Calculated properties

Within r²SCAN, HfTiGe2 (space group R-3m) is found to have a resistivity from phonons at 300 K (in the basal plane) of 32.35 μΩ cm, a resistivity from phonons at 300 K (along c) of 25.82 μΩ cm, an electron-phonon coupling constant λ of 0.204 and an electrons' mean free path at 300 K of 12.27 nm.